DFT results

- Sc4SeS5 (C2/m), (201) surface: r²SCAN surface energy per unit area 0.49 J m⁻²
- BaPbSe2 (Fd-3m), (100) surface: r²SCAN surface energy per unit area 0.25 J m⁻²
- LiCa4GaAs2Te3 (P2/m): r2SCAN+rVV10 formation energy from the elements -1.46 eV/atom
- Ba7ThTa15MoO48 (P3): r²SCAN K_0 84 GPa
- WMoO6 (P2/m): r2SCAN+U Wulff-shape surface energy Σγ_hkl A_hkl/ΣA_hkl 0.55 J m⁻², Wulff area fraction of the main facet family 43 %, equilibrium crystal shape (ECS) flatness 1.17, degree of elongation of the equilibrium particle shape 1.62, Wulff shape sphericity Ψ 0.81, 5 nm particle formation energy -1.962 eV/atom
- Ag7RhP8N16 (P2): r2SCANh calculated energy band gap 2.43 eV
- TiMoTe2S2 (R-3m), (0001) surface: r2SCAN+rVV10 work function Φ 4.89 eV
- EuBO3 (P21/m): r²SCAN (remark: the magnetic order is undecided) net spin moment 0.00 μ_B/atom